DFT results

We ran optB88-vdW//rev-vdW-DF2 on RuH(PF2)2(PF3) adsorbed on the Ru(0001) surface (remark: the same calculation in rev-vdW-DF2 missed its lab check) and found that its formation energy (reference phases: Ru(s), HF(g), PH3(g), H2(g)) is -8.37 eV. When oxygen interstitial close to the amorphous Al2O3/amorphous InGaZnO4 interface (0.5 Å into the amorphous InGaZnO4 from interface 1, bonded to 1 O at charge +2, bonded to 2 Ga + 1 Zn at charge -2, Fermi level at the VBM of amorphous InGaZnO4, against O2 molecules) is calculated with hybrid DFT (HSE06) (remark: one site in one model; not checked against measurements), the E_f (q = +2) is -1.10 eV, the E_f (q = +1) is 0.00 eV and the E_f (q = 0) is 1.30 eV. We ran rev-vdW-DF2 on CH2C(O)CHC(CH2)O adsorbed on the Mo(111) surface (remark: this method missed its lab check) and found that its formation energy E_f with respect to gaseous CH4, H2O and H2 is 2.66 eV. We ran RPBE//rev-vdW-DF2 on Al(CH3CH(CH2)CH3)(EtCp) adsorbed on Al/Ni-terminated NiAl(110) (remark: the same calculation in rev-vdW-DF2 missed its lab check) and found that its formation energy relative to Al(s), CH4(g) and H2(g) is 11.14 eV. When Al adatom on Ir(111) is calculated with optB88-vdW//rev-vdW-DF2 (remark: the same calculation in rev-vdW-DF2 missed its lab check), the ΔE_form vs. Al(s) is -1.30 eV. When oxygen interstitial (O_i) in low-density amorphous InGaZnO4, density 4.75 g/cc (at a site where it rests at charge 0 as a peroxide ion, with O bonded to Ga at 1.89 Å, In at 2.15 Å, and O bonded to Zn at 2.05 Å, In at 2.22 Å, Fermi level at the conduction band minimum, against ½O2) is calculated with DFT (r2SCAN) (remark: a learned potential made the glass; not checked against measurements, and a related check on crystals missed; one site in one model; includes a lasting rearrangement of the glass), the E_f (q = 0) is 0.94 eV and the E_f (q = -2) is -1.38 eV. We ran DD-PBE0 on a-Ga2O3 + 1 H2O (incorporated molecularly or as 2 OH) (at a site beside a void where it rests at charge 0 as a whole molecule, with O bonded to Ga at 2.20 Å, Fermi level at the conduction band minimum, against water vapour) (remark: a learned potential made the glass; not checked against measurements, and a related check on crystals missed; without dispersion; one site in one model) and found that its E_f (q = 0) is -0.06 eV. We ran r²SCAN+rVV10//rev-vdW-DF2 on Rh(CH3NC(CH3)NCH2) adsorbed on Rh(111) (remark: the same calculation in rev-vdW-DF2 missed its lab check; the slab's lower magnetic state isn't used) and found that its formation energy (reference phases: Rh(s), CH4(g), NH3(g), H2(g)) is 5.03 eV. When O interstitial in amorphous In-Ga-Zn-O (In:Ga:Zn = 2:1:3) (at a site where it rests at charge 0 as a peroxide ion, with O bonded to In at 2.16 Å, In at 2.25 Å, In at 2.29 Å, and O bonded to Zn at 2.07 Å, Zn at 2.10 Å, Fermi level at the conduction band minimum, against ½O2) is calculated with HISS (remark: a learned potential made the glass; not checked against measurements, and a related check on crystals missed; one site in one model), the E_f (q = 0) is 0.88 eV. We ran rev-vdW-DF2 on Hf(HCl)NCl2 adsorbed on Hf/N-terminated HfN(100) (remark: this method missed its lab check) and found that its formation energy (reference phases: Hf(s), HCl(g), NH3(g), H2(g)) is -5.91 eV. When SiH2Cl adsorbed on Si-terminated IrSi(011) (axes b < a < c) is calculated with optB88-vdW//rev-vdW-DF2 (remark: the same calculation in rev-vdW-DF2 missed its lab check), the formation energy E_f with respect to gaseous SiH4, HCl and H2 is -2.32 eV. We ran DFT (r2SCAN) on F on O's site in amorphous In-Ga-Zn oxide (In:Ga:Zn = 1:4:1) (at an O site originally bonded to Ga at 1.80 Å, Ga at 1.81 Å, Ga at 2.03 Å, Fermi level at the conduction band minimum, against ½F2 and ½O2) (remark: a learned potential made the glass; not checked against measurements; one site in one model) and found that its E_f (q = +1) is -0.69 eV.